Simulation summary

Within DFT-r2SCAN, a S-on-O substitution paired with a Ba-on-Hf substitution in m-HfO₂ (charge +2, on the O site with 3 Hf at 2.04 to 2.14 Å, atom: O with 1 S at 1.65 Å, 2 Hf at 2.13 to 2.31 Å and 1 Ba at 2.57 Å, 1.6 Å from the defect) is found to have a Bader charge of O (ground state) of -1.27 e and a change in the Bader charge of O (from the perfect crystal) of 0.02 e.